DFT results

HfO2 in Pca21, Si on Hf's site next to Zr on Hf's site, charge +1, spin 1/2, about C1 symmetry, nucleus: O with 1 Si at 1.78 Å, 1 Hf at 2.48 Å and 1 Zr at 2.71 Å, with the most spin
functional: r²SCAN on HSE06 geometries
remark: the electron may be partly the host's own; in a test radical the isotropic part was over 25% off the all-electron value
¹⁷O isotropic hyperfine coupling constant: -89.9 MHz
axial component of the ¹⁷O hyperfine tensor, (A∥ − A_iso)/2: -105 MHz